crystal  symmetry  case  theory  result
hexagonal ScInGa2O6  No. 187  superlattice with a 2 + 2 repeat  MACE-MPA-0 (machine-learned potential)  bulk modulus 166 GPa
Mg2TeSe  P4/nmm  2 + 2 superlattice  GGA-PBE  average volume per atom 23.9 Å³/atom
Th2N2BrCl  P21/m  2 + 2 superlattice  GGA-PBEsol  modulus of rigidity (Hill average) 44.35 GPa; VRH-averaged elastic modulus E 112.0 GPa; Poisson's ratio (Voigt–Reuss–Hill average) 0.262; polycrystalline P-wave velocity 4.011 km s⁻¹; polycrystalline transverse sound velocity 2.276 km s⁻¹; Debye temperature (elastic) 279.3 K
rhombohedral Mo2S2TeSe  No. 160  superlattice with a 1 + 1 repeat  PET-OMat-S+D3(BJ) (machine-learned potential)  bulk modulus 58 GPa